Formula	Symmetry	Method	Bulk modulus [GPa]
KMg$_4$O$_{12}$P$_3$	P$\bar{1}$	r²SCAN	95
Ga$_3$In$_{28}$O$_{48}$Sc	P$\bar{1}$	r²SCAN	172
CuTe$_2$Y	P3m1	r²SCAN+rVV10	57
Cu$_{16}$Hg$_7$OsS$_8$Si$_8$Te$_{24}$	Cm	r²SCAN+rVV10	61